First-principles data

With DFT (LDA), we obtain for Ti8N7 (Fm-3m) a spin-fluctuation repulsion μs of 0.23.